Calculated properties

lithium magnesium phosphate [Pnma, no. 62], temperature: 300
functional: r²SCAN
lattice thermal conductivity in its best direction at 300 K by the Boltzmann equation in r2SCAN: 6.23 W/(m K)
mean lattice thermal conductivity with one isotope of each element at 300 K by the Boltzmann equation in r2SCAN: 5.35 W/(m K)
share of the heat-carrying phonons' scattering that is by four-phonon collisions at 300 K by the Boltzmann equation in r2SCAN: 10 %
free path beyond which half of the heat is carried at 300 K by the Boltzmann equation in r2SCAN: 19.6 nm

RaZrO$_{3}$ [Pm-3m, no. 221], temperature: 300
functional: r²SCAN
lattice thermal conductivity in its best direction at 300 K by the Boltzmann equation in r2SCAN: 9.01 W/(m K)
lattice thermal conductivity in its worst direction at 300 K by the Boltzmann equation in r2SCAN: 9.01 W/(m K)
ratio of the best direction's lattice thermal conductivity to the worst's at 300 K by the Boltzmann equation in r2SCAN: 1.00
mean lattice thermal conductivity with one isotope of each element at 300 K by the Boltzmann equation in r2SCAN: 9.06 W/(m K)
mean width of the phonons, as a share of their frequency, in r2SCAN at 300 K: 2.2 %
free path beyond which half of the heat is carried at 300 K by the Boltzmann equation in r2SCAN: 17.8 nm